DFT results

Formula  Symmetry  Method  Remark  Formation enthalpy [eV/atom]  experiment
KTaF6  Fm-3m  SCAN  -  -3.45  -
MnS  I-4m2  PBEsol  -  -0.56  MnS (alabandite, Fm-3m): formation enthalpy = -49 kcal/mol (298 K)
TaNb3Co4Ge4  P-43m  SevenNet-0 (machine-learned potential)  -  -0.38  -
SrCaAu2Zn2  P-3m1  r2SCAN+D3(BJ)-ATM+SOC  -  -0.64  -
CdInGaTe2S2  P1  r2SCAN  -  -0.64  -
Cd4HgSeTe4  I-4m2  r2SCAN  -  -0.52  -
NbIrCo2  P4/mmm  LDA  -  -0.36  -
Ag2Rh3Zn  P4/mmm  HSE06  doubtful  0.06  -
Zr2TaC2N  I4/mmm  PBEsol  -  -1.07  -
KSrRhH6  F-43m  PBEsol  -  -0.53  -
Mn3FeB4  Pm  HSE06  doubtful  -0.13  -
SrAl2As2  P63/mmc  PBEsol+D3  -  -0.67  -
BeCdSSe  Pmc21  PET-MAD-S 1.6 (machine-learned potential)  -  -0.92  -
BaNi3Ag2  P6/mmm  MACE-MPA-0 (machine-learned potential)  -  0.12  -
MgZrPdAg  F-43m  r2SCAN  -  -0.40  -
Pt2AgGa2  P-3m1  AM05  -  -0.35  -